Relaxed structures from a DFT study of interstitial O near the interface of Al2O3 on Ge(001)

They can include metastable forms and reference structures, such as a clean host or a free molecule. Learned potentials proposed many of the starting structures, and made any amorphous part.

A periodic cell (Al104Ge192H8O181, charge -1, net moment 1 μB), relaxed in HSE06:
485
Lattice="11.3521 11.3521 0 -11.3521 11.3521 0 0.9681 0.4424 29.8057" pbc="T T T"
O -4.935 11.603 0.016
O -7.303 13.402 0.004
O 8.52 8.64 0.065
O -2.764 8.683 0.093
Ge -6.242 10.495 0.544
Ge 5.066 10.459 0.481
Ge 2.089 13.252 0.517
Ge 4.399 15.556 0.484
Ge 7.477 12.721 0.692
Ge -9 13.01 0.652
Ge -0.561 4.749 0.766
Ge 1.338 6.379 0.751
Ge -3.783 7.351 0.833
Ge -3.894 12.845 0.793
Ge -0.726 16.181 0.79
Ge 1.101 17.868 0.825
Ge -3.892 18.684 0.813
Ge -1.485 20.982 0.848
Ge -1.398 9.638 0.882
Ge 3.432 5.438 1.83
Ge 3.376 11.587 1.897
Ge 6 14.255 1.921
Ge -5.473 14.488 1.911
Ge 0.589 2.974 1.967
Ge 0.38 8.348 2.012
Ge -5.391 8.71 2.028
Ge 5.885 8.712 2.047
Ge 0.349 14.336 1.953
Ge 3.111 17.075 1.972
Ge -2.362 5.744 2.076
Ge -7.949 11.388 2.092
Ge -2.493 17.125 2.148
Ge 0.26 19.786 2.089
Ge -2.516 11.392 2.192
Ge 8.841 11.389 2.175
Ge 1.803 10.04 3.226
Ge -0.922 1.499 3.343
Ge 4.477 7.145 3.333
Ge -9.565 9.972 3.346
Ge -3.931 4.353 3.35
Ge -6.813 7.203 3.356
Ge -1.01 12.855 3.423
Ge -3.966 15.675 3.45
Ge 1.926 4.353 3.493
Ge 7.404 9.974 3.543
Ge -6.655 12.939 3.478
Ge 4.663 12.902 3.488
Ge 1.806 15.63 3.479
Ge -1.068 7.179 3.595
Ge -3.934 9.979 3.571
Ge -1.147 18.54 3.628
Ge -2.451 2.912 4.748
Ge -5.338 5.794 4.783
Ge -8.205 8.577 4.843
Ge 3.157 8.627 4.775
Ge -10.938 11.426 4.825
Ge 0.43 11.429 4.792
Ge -2.474 14.287 4.837
Ge -5.351 17.181 4.817
Ge 0.394 5.709 4.88
Ge -5.319 11.475 4.91
Ge 6.029 11.45 4.907
Ge -8.121 14.256 4.933
Ge 3.212 14.263 4.913
Ge 0.351 17.065 4.885
Ge -2.492 8.601 4.962
Ge -2.536 19.97 4.998
Ge -1.076 4.324 6.245
Ge -6.773 10.027 6.248
Ge 4.568 10.023 6.25
Ge -3.939 7.167 6.297
Ge 1.755 7.214 6.255
Ge -1.036 10.06 6.266
Ge -9.562 12.844 6.303
Ge 1.789 12.837 6.297
Ge -3.876 12.876 6.298
Ge 7.49 12.879 6.253
Ge -6.723 15.739 6.278
Ge -1.072 15.677 6.293
Ge 4.626 15.732 6.26
Ge -3.964 18.53 6.335
Ge 1.746 18.518 6.287
Ge -1.053 21.413 6.284
Ge 0.328 2.923 7.684
Ge -2.491 5.743 7.677
Ge 3.187 5.796 7.679
Ge -5.358 8.622 7.682
Ge 0.335 8.613 7.692
Ge 5.98 8.636 7.707
Ge -8.158 11.421 7.711
Ge 3.2 11.428 7.711
Ge -2.457 11.464 7.709
Ge 8.882 11.473 7.711
Ge -5.315 14.311 7.696
Ge 0.346 14.274 7.7
Ge 6.045 14.3 7.671
Ge -2.494 17.111 7.699
Ge 3.191 17.121 7.696
Ge 0.326 19.956 7.697
Ge -1.075 1.542 9.133
Ge -3.897 4.349 9.105
Ge 1.747 4.373 9.092
Ge -6.771 7.214 9.102
Ge -1.1 7.19 9.113
Ge 4.57 7.22 9.113
Ge -3.921 10.041 9.099
Ge 1.749 10.033 9.098
Ge 7.422 10.054 9.111
Ge -6.741 12.873 9.11
Ge -1.067 12.886 9.136
Ge 4.618 12.875 9.109
Ge -3.895 15.704 9.12
Ge 1.761 15.706 9.118
Ge -1.1 18.543 9.132
Ge 1.748 21.377 9.095
Ge 0.34 5.79 10.547
Ge -2.529 8.614 10.538
Ge 3.133 8.619 10.52
Ge 0.366 11.469 10.515
Ge -8.217 14.266 10.516
Ge 3.15 14.257 10.535
Ge 6.03 17.149 10.472
Ge -5.325 17.155 10.476
Ge -2.532 19.973 10.545
Ge 3.138 19.964 10.512
Ge 0.36 22.82 10.506
Ge -5.303 11.486 10.552
Ge 6.048 11.493 10.565
Ge -2.502 14.291 10.553
Ge 8.843 14.293 10.554
Ge 0.345 17.138 10.554
Ge -6.757 15.726 11.825
Ge 4.603 15.727 11.835
Ge -6.81 10.061 11.877
Ge -1.095 10.094 11.884
Ge 4.538 10.065 11.886
Ge 10.258 10.097 11.884
Ge -1.061 4.334 11.954
Ge -3.972 7.195 11.963
Ge 7.378 7.196 11.968
Ge 1.721 7.253 11.989
Ge -9.629 12.859 12.004
Ge -3.883 12.892 12.025
Ge 1.728 12.854 12.017
Ge 7.469 12.897 12.035
Ge -1.057 15.679 11.959
Ge 1.73 18.602 11.988
Ge -2.486 5.77 13.331
Ge 3.205 5.756 13.261
Ge -5.461 8.647 13.31
Ge 5.889 8.649 13.314
Ge -5.387 14.381 13.32
Ge 5.967 14.385 13.333
Ge -2.487 17.115 13.331
Ge 3.209 17.108 13.266
Ge 0.288 8.76 13.367
Ge -8.185 11.414 13.4
Ge 3.168 11.413 13.414
Ge -2.37 11.493 13.424
Ge 8.985 11.492 13.426
Ge 0.294 20.111 13.36
Ge 0.236 2.855 13.461
Ge 0.24 14.208 13.469
Ge 1.819 4.309 14.646
Ge -3.985 10.092 14.597
Ge 7.368 10.09 14.599
Ge -1.156 7.314 14.7
Ge -6.691 12.843 14.73
Ge 4.662 12.843 14.742
Ge 1.825 15.658 14.653
Ge -1.15 18.661 14.689
Ge 4.49 7.194 14.762
Ge -3.872 15.673 14.786
Ge 7.484 15.685 14.787
Ge 4.492 18.549 14.763
Ge 1.654 10.15 14.928
Ge 1.659 21.502 14.92
Ge -1.215 12.981 15.143
Ge 10.139 12.981 15.139
Ge 0.427 5.887 15.83
Ge 0.433 17.241 15.829
Ge -5.075 6.059 16.005
Ge 6.278 6.052 16.002
Ge -2.797 8.589 16.047
Ge 8.556 8.573 16.035
Ge -4.89 11.844 15.98
Ge 6.471 11.846 15.982
Ge -8.242 14.14 16.115
Ge 3.112 14.141 16.127
Ge 2.786 8.352 16.153
Ge 2.79 19.709 16.156
Ge -3.423 13.83 16.394
Ge 7.934 13.839 16.38
Ge 0.578 0.444 16.564
Ge 0.572 11.799 16.571
O 7.465 7.245 16.678
O -3.902 7.268 16.688
O 1.502 7.066 16.821
O 1.512 18.416 16.821
H -0.293 5.201 17.008
H -0.288 16.562 17.011
O 1.765 1.917 17.094
O 1.76 13.274 17.106
O -2.266 9.516 17.395
O 9.098 9.491 17.384
H -5.401 11.467 17.355
H 5.966 11.463 17.358
O -4.973 14.507 17.386
O 6.385 14.527 17.369
O -7.768 9.122 17.471
O 3.578 9.116 17.469
O 3.579 3.551 17.649
O 5.784 5.851 17.727
O 3.581 14.905 17.659
O 5.778 17.216 17.727
O 0.33 11.018 18.086
O -2.655 13.685 18.071
O 8.705 13.701 18.05
O 0.348 22.359 18.077
O -4.886 9.181 18.217
O 6.467 9.154 18.193
Al -6.113 15.582 18.401
Al 5.241 15.59 18.402
Al -4.76 7.373 18.543
Al 6.586 7.357 18.55
Al 1.824 3.163 18.566
Al 0.972 6.769 18.578
Al 1.82 14.514 18.579
Al 0.976 18.111 18.577
Al -6.58 9.191 18.695
Al 4.776 9.182 18.684
O 1.675 5.103 18.792
O 1.675 16.448 18.798
O 0.04 3.077 18.975
Al -3.016 9.392 19.001
Al 8.336 9.373 18.98
Al -4.32 13.766 18.98
Al 7.042 13.788 18.963
O 0.036 14.424 19.004
O 1.231 8.338 19.177
O -5.578 12.619 19.198
O 5.774 12.652 19.182
O 1.236 19.682 19.17
O -0.621 6.218 19.321
O -0.615 17.562 19.326
O -3.222 7.594 19.383
Al 0.321 9.795 19.376
O -3.225 18.934 19.388
Al 0.326 21.139 19.369
Al 9.851 13.586 19.535
O -6.299 7.696 19.58
O 5.046 7.691 19.577
Al -1.512 13.589 19.561
O 6.583 15.314 19.735
O 4.345 4.78 19.824
O -1.307 9.183 19.84
O -4.77 15.297 19.752
O 4.351 16.145 19.829
O -1.305 20.524 19.831
O -6.918 10.406 19.932
O 4.443 10.433 19.883
Al -0.177 4.591 20.021
O 7.694 10.673 20.015
Al -0.179 15.941 20.044
O -3.656 10.669 20.07
O 2.465 3.027 20.219
Al -5.342 11.294 20.209
Al 6.015 11.316 20.176
O 2.473 14.385 20.229
Al 2.688 4.946 20.318
Al -1.584 7.452 20.318
O 8.095 13.256 20.327
Al 2.691 16.294 20.32
Al -1.573 18.798 20.313
O -3.267 13.255 20.355
O 10.24 12.06 20.548
O -1.129 12.09 20.606
O -1.605 3.748 20.678
O 1.332 10.733 20.679
O -1.621 15.111 20.695
O 1.338 22.052 20.69
Al 3.08 10.53 21.037
O 2.934 6.595 21.069
Al -8.278 10.488 21.091
Al -5.765 15.785 21.14
Al 5.601 15.797 21.138
O 2.933 17.951 21.057
O 1.04 4.983 21.258
Al 4.508 7.521 21.276
Al 8.507 11.677 21.331
O 1.045 16.336 21.274
Al 4.5 18.866 21.261
Al -2.865 11.705 21.388
Al 11.592 11.792 21.643
Al -3 14.499 21.604
Al 8.377 14.481 21.595
O 5.637 6.134 21.675
O -0.218 7.395 21.708
Al 0.251 11.818 21.658
O 5.626 17.5 21.7
O -0.189 18.752 21.71
O -2.615 7.013 21.803
O -2.579 18.324 21.794
Al 2.681 2.406 21.863
Al 1.366 6.628 21.899
O 3.481 9.048 21.942
O 6.263 11.556 21.945
Al 2.705 13.774 21.878
Al 1.386 17.98 21.915
O 6.248 8.528 22.047
O -7.86 9.006 22.012
O -5.115 11.557 21.976
O -7.935 12.025 22.01
O 3.443 12.044 21.979
O -5.133 8.54 22.127
O -6.835 14.661 22.058
O 4.541 14.673 22.069
Al 7.061 6.989 22.233
O 0.933 1.901 22.305
Al -4.311 7.006 22.282
O 0.959 13.266 22.333
O 7.233 15.581 22.324
O -4.156 15.543 22.373
O 8.477 10.34 22.648
O 8.762 13.024 22.555
O -2.664 13.078 22.623
O -2.897 10.396 22.716
Al -1.361 7.153 23.038
Al -6.47 11.984 23.035
Al 4.911 11.995 23.013
Al -1.323 18.466 23.032
Al -4.621 9.888 23.137
Al 6.741 9.867 23.076
O 11.252 10.892 23.149
O -0.105 10.936 23.163
O 2.531 3.25 23.498
O 2.55 14.63 23.508
O 1.692 6.685 23.553
O 1.743 18.054 23.569
Al 3.819 9.152 23.687
Al -7.515 9.092 23.771
O 5.105 10.416 23.808
Al -7.103 14.826 23.796
Al 4.272 14.823 23.819
O -4.003 6.46 23.945
Al 9.733 10.248 23.941
O -6.269 10.42 23.856
O -3.987 17.786 23.891
Al 0.836 2.695 24.022
Al -1.621 10.326 23.992
O 4.46 7.65 24.14
O -1.422 8.517 24.148
Al 0.876 14.057 24.059
Al -4.266 15.948 24.128
Al 7.068 15.95 24.081
O -1.037 5.815 24.18
O -0.938 17.164 24.192
O -1.383 19.812 24.159
O -6.518 13.211 24.309
O 4.801 13.185 24.298
Al 8.812 13.17 24.27
Al -2.564 13.256 24.336
O -1.114 2.878 24.371
O -1.089 14.264 24.414
O 4.416 18.98 24.408
O 7.327 14.109 24.538
O -6.102 16.121 24.543
O 5.269 16.141 24.523
O -8.782 10.048 24.647
O 2.569 10.074 24.608
Al 1.019 10.962 24.574
Al 1.017 22.275 24.565
Al 0.712 5.962 24.686
Al 0.793 17.303 24.711
O 7.11 9.099 24.795
O -4.032 14.193 24.758
O -4.264 9.135 24.859
O 1.268 1.252 25.04
O 8.995 11.546 24.966
O -2.362 11.636 25.027
O 0.731 4.259 25.128
O 1.294 12.626 25.083
O 0.818 15.614 25.196
Al -1.461 4.396 25.312
Al 4.796 6.424 25.258
Al 7.611 7.438 25.314
Al -3.763 7.477 25.37
Al -1.354 15.781 25.366
Al 4.869 17.707 25.447
O -3.237 4.708 25.623
O -0.201 10.132 25.564
O -3.117 16.172 25.624
O -0.153 21.406 25.574
Al -0.743 8.342 25.888
Al -0.677 19.601 25.918
O 0.545 7.12 26.005
Al -6.164 12.754 26.006
Al 5.173 12.809 26.034
O 0.654 18.353 26.124
Al 6.407 9.935 26.241
O -4.774 11.719 26.186
O 6.552 11.688 26.154
O 3.398 6.091 26.267
O 6.26 6.812 26.328
Al -4.936 9.97 26.319
Al 3.231 10.191 26.343
Al 7.287 14.581 26.291
O -2.37 7.681 26.402
Al -8.144 10.181 26.38
O -2.359 18.966 26.379
O -5.044 6.884 26.478
O 3.714 11.949 26.469
O -7.668 11.995 26.451
Al -3.934 14.833 26.531
O 2.648 3.182 26.602
Al 8.366 11.633 26.704
Al -9.283 12.848 26.743
O 2.728 14.475 26.689
O 3.731 17.242 26.719
Al -2.971 11.719 26.772
Al 2.106 12.814 26.814
O 5.658 14.307 26.798
Al 0.727 3.851 26.908
O 2.662 8.616 26.942
O 4.853 9.532 26.867
O 8.467 13.448 26.856
O -1.046 4.012 26.991
O -6.508 9.653 26.956
O -2.882 13.541 27.029
O -5.643 14.189 26.972
Al 0.883 15.205 26.983
O 2.729 19.888 26.977
O -0.929 15.407 27.052
Al 1.944 7.023 27.151
O -9.693 11.014 27.211
O 1.666 11.006 27.202
Al 3.093 4.696 27.268
O 7.886 9.917 27.306
Al 2.12 18.214 27.28
O -3.449 9.99 27.364
Al -0.103 10.598 27.448
Al -0.118 21.897 27.425
O 0.52 2.186 27.473
O 1.473 5.27 27.638
O -0.681 8.94 27.617
O 9.95 11.714 27.552
O -1.375 11.773 27.6
O 0.573 13.548 27.552
Al 3.414 15.732 27.644
O -0.695 20.235 27.623
Al 10.067 13.591 27.739
Al -1.224 13.642 27.839
Al 8.938 8.606 27.938
O 1.738 16.473 27.874
Al -2.392 8.675 27.966
Al 6.48 6.555 28.114
O -4.535 16.056 28.161
Al -4.968 6.828 28.291
Al 3.925 8.506 28.325
Al 3.86 19.992 28.44
O 4.113 4.697 28.623
Ge -5.913 14.986 28.572
O 5.252 7.49 28.822
O 2.543 7.285 28.87
O -3.35 7.447 28.911
H 5.63 10.36 28.941
O 6.213 16.548 28.88
O -3.363 18.685 28.872
O -6.114 7.816 29.043
H -5.762 10.48 29
Al 2.182 10.961 28.964
Al -9.258 11.061 28.988
O 2.619 12.653 28.988
O 2.542 18.685 28.985
O -8.809 12.733 29.055
H -0.34 16.34 29.224
H -0.255 4.813 29.262
O 0.463 10.725 29.294
O 0.386 22.072 29.273
O 3.381 9.846 29.354
O -8.084 9.951 29.433
O 9.533 13.913 29.389
O 3.946 15.103 29.369
O -1.742 13.94 29.505
O 7.323 12.018 29.719

A periodic cell (Al104Ge192H8O181, charge -2), relaxed in HSE06:
485
Lattice="11.3521 11.3521 0 -11.3521 11.3521 0 0.9681 0.4424 29.8057" pbc="T T T"
O -2.77 8.681 0.089
O 8.465 8.67 0.052
Ge -6.291 10.505 0.445
Ge 5.028 10.5 0.424
Ge -9.31 13.141 0.518
Ge 2.074 13.271 0.514
Ge 4.395 15.56 0.486
Ge -0.65 4.839 0.718
Ge -3.819 12.73 0.705
Ge 7.466 12.744 0.675
Ge -0.769 16.199 0.735
Ge -3.967 18.7 0.745
Ge 1.319 6.399 0.79
Ge -3.824 7.381 0.838
Ge 1.067 17.874 0.804
Ge -1.542 20.971 0.843
Ge -1.379 9.605 0.869
Ge -5.476 14.314 1.578
Ge 3.386 5.417 1.787
Ge 0.367 2.99 1.938
Ge -8.042 11.527 1.879
Ge 3.353 11.607 1.887
Ge 5.984 14.267 1.924
Ge 0.304 14.358 1.911
Ge 0.363 8.348 2.029
Ge -5.458 8.749 1.984
Ge 5.795 8.713 1.977
Ge 3.077 17.082 1.951
Ge -2.422 5.789 2.094
Ge -2.543 17.175 2.066
Ge 0.208 19.787 2.072
Ge -2.507 11.334 2.158
Ge 8.778 11.382 2.166
Ge -9.614 10.055 3.228
Ge 1.754 10.082 3.216
Ge -4.122 15.724 3.219
Ge -6.869 7.236 3.324
Ge 4.341 7.188 3.274
Ge -6.754 12.991 3.325
Ge -1.05 1.526 3.358
Ge -3.985 4.388 3.356
Ge 1.807 4.368 3.411
Ge -1.068 12.878 3.373
Ge -3.991 9.997 3.535
Ge 7.314 9.967 3.498
Ge 4.629 12.921 3.482
Ge 1.758 15.643 3.453
Ge -1.124 7.216 3.603
Ge -1.204 18.541 3.604
Ge 5.894 5.853 4.706
Ge -2.618 14.32 4.687
Ge -2.536 2.942 4.77
Ge -5.397 5.832 4.77
Ge -8.272 8.646 4.764
Ge 3.097 8.671 4.766
Ge -10.992 11.457 4.772
Ge -5.393 11.537 4.805
Ge 0.368 11.468 4.768
Ge -8.198 14.299 4.84
Ge 0.33 5.721 4.862
Ge 5.983 11.459 4.896
Ge 3.164 14.283 4.895
Ge 0.298 17.078 4.855
Ge -2.558 8.633 4.954
Ge -2.601 19.985 4.955
Ge -1.132 4.349 6.241
Ge 1.697 7.235 6.228
Ge 4.513 10.048 6.241
Ge -6.829 10.078 6.18
Ge -1.092 10.093 6.246
Ge -9.599 12.864 6.247
Ge -3.951 12.913 6.224
Ge -1.181 15.687 6.201
Ge -6.789 15.759 6.208
Ge 4.57 15.761 6.244
Ge 1.692 18.564 6.231
Ge -1.105 21.432 6.238
Ge -3.992 7.193 6.288
Ge 1.735 12.86 6.276
Ge 7.421 12.895 6.257
Ge -4.031 18.518 6.263
Ge 3.139 5.814 7.642
Ge -5.416 8.669 7.64
Ge -5.379 14.338 7.646
Ge 0.258 14.299 7.641
Ge 0.293 2.941 7.652
Ge -2.543 5.768 7.673
Ge 0.281 8.635 7.671
Ge 5.933 8.635 7.666
Ge -8.206 11.448 7.674
Ge -2.524 11.506 7.661
Ge 3.145 11.453 7.701
Ge 8.841 11.488 7.688
Ge 5.983 14.325 7.666
Ge -2.558 17.124 7.652
Ge 3.133 17.165 7.66
Ge 0.273 19.981 7.663
Ge -1.107 1.557 9.109
Ge 1.709 4.39 9.069
Ge -1.147 7.215 9.103
Ge 4.527 7.229 9.087
Ge -6.819 7.25 9.071
Ge 1.697 10.05 9.083
Ge -3.971 10.075 9.069
Ge 7.381 10.056 9.079
Ge -6.788 12.896 9.08
Ge -1.126 12.91 9.105
Ge 4.561 12.898 9.102
Ge -3.95 15.718 9.086
Ge 1.689 15.737 9.066
Ge 7.406 15.721 9.097
Ge -1.152 18.556 9.093
Ge 1.704 21.398 9.066
Ge 3.098 2.933 10.501
Ge 0.303 5.808 10.531
Ge 5.985 5.817 10.459
Ge -2.575 8.647 10.521
Ge 3.093 8.633 10.5
Ge 8.781 8.633 10.525
Ge -5.347 11.512 10.533
Ge 0.312 11.492 10.494
Ge 6.007 11.504 10.54
Ge -2.55 14.313 10.533
Ge 3.086 14.291 10.506
Ge 8.81 14.31 10.536
Ge 0.295 17.16 10.532
Ge 5.983 17.182 10.452
Ge 3.096 19.99 10.495
Ge 0.324 22.838 10.491
Ge 4.563 4.386 11.819
Ge 4.555 15.753 11.812
Ge -1.093 4.349 11.946
Ge -6.843 10.08 11.868
Ge -1.135 10.116 11.88
Ge 4.504 10.074 11.87
Ge 10.227 10.108 11.872
Ge -1.099 15.696 11.946
Ge 1.691 1.521 11.995
Ge -4.009 7.219 11.95
Ge 7.345 7.205 11.955
Ge 1.69 7.266 11.978
Ge -3.919 12.909 12.013
Ge 1.681 12.876 11.999
Ge 7.436 12.908 12.015
Ge 1.693 18.618 11.972
Ge -2.519 5.79 13.322
Ge 3.174 5.768 13.259
Ge -5.491 8.668 13.309
Ge 5.858 8.659 13.305
Ge -5.413 14.399 13.319
Ge 5.935 14.407 13.308
Ge -2.522 17.127 13.33
Ge 3.176 17.129 13.262
Ge 0.261 8.778 13.359
Ge -8.213 11.432 13.398
Ge 3.135 11.432 13.396
Ge -2.407 11.515 13.426
Ge 8.951 11.504 13.417
Ge 0.267 20.126 13.356
Ge 0.21 2.872 13.459
Ge 0.205 14.229 13.466
Ge -4.014 10.106 14.609
Ge 7.338 10.098 14.596
Ge 1.796 4.318 14.655
Ge -1.179 7.329 14.696
Ge -6.71 12.857 14.729
Ge 4.638 12.862 14.72
Ge 1.798 15.675 14.654
Ge -1.175 18.673 14.686
Ge 4.471 7.197 14.761
Ge -3.889 15.672 14.797
Ge 7.463 15.687 14.779
Ge 4.475 18.559 14.765
Ge 1.638 10.161 14.927
Ge 1.644 21.507 14.925
Ge 10.126 12.981 15.142
Ge -1.237 12.995 15.155
Ge 0.407 5.903 15.836
Ge 0.413 17.261 15.836
Ge -5.082 6.069 16.01
Ge 6.26 6.055 16.012
Ge 8.535 8.586 16.034
Ge -4.918 11.854 15.998
Ge 6.441 11.859 15.973
Ge -2.811 8.606 16.057
Ge -8.252 14.152 16.128
Ge 3.101 14.157 16.127
Ge 2.777 8.36 16.159
Ge 2.786 19.72 16.172
Ge -3.438 13.831 16.434
Ge 7.93 13.836 16.391
Ge 0.577 0.447 16.581
Ge 0.564 11.81 16.583
O -3.904 7.274 16.692
O 7.448 7.253 16.678
O 1.497 7.067 16.828
O 1.501 18.427 16.828
H -0.311 5.219 17.017
H -0.305 16.58 17.019
O 1.768 1.915 17.108
O 1.753 13.291 17.111
H 5.916 11.481 17.344
O -2.269 9.522 17.407
O 9.095 9.502 17.377
H -5.449 11.48 17.368
O -4.962 14.5 17.418
O 6.406 14.523 17.379
O -7.754 9.124 17.484
O 3.59 9.113 17.47
O 3.585 3.545 17.668
O 5.785 5.848 17.742
O 3.598 14.904 17.656
O 5.787 17.216 17.735
O 0.342 11.019 18.096
O -2.651 13.674 18.109
O 8.721 13.687 18.061
O 0.367 22.353 18.092
O -4.874 9.183 18.233
O 6.475 9.16 18.208
Al -6.098 15.58 18.437
Al 5.26 15.586 18.409
Al 1.846 3.154 18.599
Al 0.987 6.763 18.594
Al -4.749 7.375 18.561
Al 6.596 7.361 18.563
Al 1.823 14.521 18.595
Al 0.989 18.104 18.592
Al -6.568 9.197 18.716
Al 4.783 9.179 18.695
O 1.692 5.099 18.817
O 1.704 16.447 18.798
O 0.062 3.072 18.994
Al -3.004 9.395 19.024
Al 8.362 9.374 18.988
Al -4.301 13.764 19.031
Al 7.07 13.78 18.983
O 0.041 14.428 19.034
O 1.253 8.337 19.179
O -5.558 12.616 19.239
O 5.812 12.631 19.181
O 1.256 19.674 19.187
O -0.604 6.214 19.336
O -0.602 17.547 19.338
O -3.21 7.595 19.405
Al 0.341 9.792 19.388
O -3.204 18.933 19.381
Al 0.356 21.139 19.395
O -6.282 7.697 19.594
O 5.057 7.688 19.587
Al -1.504 13.584 19.607
Al 9.874 13.578 19.558
O 6.604 15.309 19.737
O -1.288 9.179 19.846
O -4.758 15.302 19.769
O 4.374 16.137 19.837
O -1.281 20.517 19.827
O 4.357 4.754 19.863
O 4.463 10.428 19.897
Al -0.153 4.589 20.042
O -6.899 10.406 19.96
O 7.729 10.666 20.033
O -3.643 10.668 20.103
Al -0.174 15.936 20.082
Al 6.046 11.301 20.186
O 2.494 14.382 20.234
O 2.481 3.016 20.255
Al -1.562 7.45 20.341
Al -5.328 11.295 20.259
Al 2.716 16.294 20.327
Al -1.556 18.793 20.319
Al 2.702 4.938 20.35
O -3.251 13.259 20.413
O 8.121 13.254 20.353
O -1.119 12.083 20.643
O 10.274 12.059 20.576
O -1.58 3.745 20.693
O 1.354 10.722 20.69
O 1.369 22.053 20.715
O -1.596 15.097 20.754
O 2.957 6.589 21.091
Al -8.248 10.489 21.136
Al 3.104 10.516 21.058
Al 5.631 15.79 21.147
O 2.963 17.949 21.061
Al -5.738 15.758 21.184
O 1.058 4.987 21.284
Al 4.536 7.509 21.293
O 1.074 16.34 21.281
Al 4.534 18.863 21.284
Al -2.857 11.696 21.445
Al 8.53 11.672 21.366
Al 8.416 14.475 21.624
O 5.658 6.119 21.68
O -0.188 7.398 21.714
Al 0.27 11.798 21.679
Al 11.627 11.8 21.68
Al -2.962 14.475 21.688
O 5.661 17.491 21.705
O -0.169 18.746 21.707
O -2.571 6.99 21.83
O -2.561 18.314 21.791
Al 2.723 2.397 21.908
Al 1.392 6.634 21.924
Al 2.736 13.759 21.88
Al 1.413 17.99 21.916
O -7.829 8.997 22.037
O 3.508 9.034 21.957
O -5.09 11.546 22.029
O 6.303 11.557 21.95
O 3.475 12.033 21.987
O -5.101 8.521 22.139
O 6.272 8.51 22.063
O -7.893 12.012 22.068
O -6.794 14.617 22.107
O 4.575 14.661 22.07
Al -4.272 6.988 22.297
Al 7.082 6.965 22.253
O 0.986 13.251 22.331
O 7.267 15.577 22.333
O 0.978 1.896 22.354
O -4.141 15.526 22.405
O 8.817 13.028 22.584
O 8.511 10.335 22.675
O -2.865 10.356 22.733
O -2.662 13.051 22.702
Al 4.946 11.977 23.02
Al -1.306 18.456 23.032
Al -1.301 7.119 23.066
Al 6.778 9.84 23.103
Al -6.436 11.976 23.125
Al -4.591 9.864 23.162
O -0.075 10.903 23.177
O 11.301 10.9 23.185
O 2.571 3.252 23.533
O 2.587 14.606 23.507
O 1.696 6.733 23.579
O 1.784 18.066 23.567
Al 3.85 9.119 23.707
Al -7.489 9.073 23.797
O 5.132 10.395 23.804
Al 4.31 14.807 23.822
O -6.231 10.387 23.897
Al -7.067 14.794 23.859
O -3.964 17.768 23.897
O -3.959 6.44 23.96
Al 9.784 10.243 23.969
Al -1.59 10.286 24.013
Al 0.904 2.682 24.102
Al 0.9 14.037 24.055
Al 7.122 15.937 24.098
O -1.338 19.803 24.149
O -0.952 5.793 24.22
O 4.451 7.607 24.175
O -1.369 8.478 24.18
Al -4.252 15.922 24.177
O -0.89 17.148 24.166
O 4.849 13.173 24.3
Al 8.877 13.181 24.303
O -1.043 2.882 24.429
O -6.506 13.189 24.419
Al -2.567 13.249 24.439
O -1.055 14.24 24.421
O 4.455 18.952 24.403
O 7.379 14.114 24.547
O 5.313 16.122 24.528
O 2.602 10.047 24.621
Al 1.053 10.928 24.582
O -6.085 16.104 24.566
Al 1.061 22.287 24.62
Al 0.806 5.94 24.742
O -8.742 10.042 24.67
Al 0.829 17.296 24.695
O 7.127 9.083 24.808
O -4.056 14.189 24.822
O -4.219 9.107 24.873
O -2.329 11.585 25.042
O 9.039 11.55 24.981
O 1.345 1.249 25.114
O 1.332 12.598 25.066
O 0.84 4.251 25.207
O 0.868 15.604 25.171
Al 4.754 6.371 25.31
Al 7.584 7.402 25.334
Al -1.379 4.399 25.382
Al -3.711 7.453 25.388
Al -1.315 15.771 25.352
Al 4.911 17.687 25.447
O -0.145 10.083 25.585
O -3.051 16.16 25.589
O -0.15 21.395 25.575
O -3.173 4.701 25.65
Al -0.671 8.279 25.927
Al -0.673 19.573 25.91
Al 5.211 12.801 26.041
O 0.609 7.031 26.115
O 0.679 18.336 26.116
O -4.735 11.704 26.23
O 6.601 11.698 26.159
Al -6.1 12.808 26.162
O 3.375 5.97 26.322
O 6.229 6.798 26.324
Al 6.448 9.939 26.256
Al -4.902 9.956 26.322
Al 7.333 14.579 26.303
O -2.354 18.949 26.349
O -2.318 7.637 26.422
Al -8.097 10.171 26.398
Al 3.261 10.164 26.353
O -5.004 6.857 26.483
O 3.746 11.94 26.461
O -7.599 11.966 26.559
O 2.769 3.177 26.748
Al 8.414 11.64 26.716
O 2.775 14.461 26.665
Al -3.849 14.887 26.661
O 3.771 17.226 26.718
Al -2.93 11.683 26.781
Al 2.149 12.797 26.782
O 8.54 13.467 26.847
O 5.701 14.3 26.806
O 4.887 9.573 26.872
Al -9.198 12.838 26.9
O -2.755 13.516 26.9
Al 0.895 3.869 26.996
O 2.732 8.573 26.969
O -6.463 9.601 26.969
Al 0.928 15.191 26.954
O -0.869 15.404 27.037
O 2.777 19.855 26.968
O -0.925 4.057 27.054
Al 2.065 6.934 27.22
O 1.706 10.985 27.207
O -5.506 14.141 27.242
O 1.675 22.284 27.206
O 7.928 9.925 27.302
Al 2.143 18.193 27.265
O -3.413 9.951 27.368
Al -0.12 21.863 27.418
O 0.569 2.197 27.503
Al -0.064 10.56 27.451
O 0.62 13.525 27.502
Al 3.362 4.603 27.594
O -0.64 8.905 27.644
O -1.337 11.728 27.613
O 9.994 11.725 27.569
Al 3.45 15.715 27.632
O -0.701 20.2 27.616
Al -1.16 13.612 27.783
Al 10.135 13.619 27.751
O 1.677 5.182 27.905
Al 8.921 8.56 27.913
O 1.774 16.45 27.861
Al -2.355 8.646 27.972
Al 6.321 6.443 28.11
O -4.115 16.022 28.133
O 4.905 5.211 28.25
Al -4.94 6.797 28.291
Al 3.986 8.554 28.374
Al 3.897 19.941 28.431
O -3.365 18.658 28.849
O 2.634 7.305 28.93
O -3.335 7.428 28.915
O 5.401 7.707 28.882
H -5.771 10.457 28.9
H 5.589 10.49 28.855
Ge -5.588 15.108 28.885
O 6.236 16.521 28.887
Al -9.277 10.915 28.982
Al 2.199 10.978 28.969
O -8.921 12.594 28.994
O 2.626 12.671 28.983
O 2.549 18.661 28.972
O -6.092 7.765 29.064
H -0.397 4.959 29.223
H -0.361 16.354 29.161
O 0.487 10.717 29.3
O -7.414 14.718 29.33
O 0.371 21.988 29.27
O 3.401 9.886 29.394
O -1.677 13.881 29.45
O 9.547 13.93 29.395
O 3.954 15.103 29.367
O -8.051 9.879 29.458
O -4.023 12.065 29.693
O 7.292 12.073 29.695
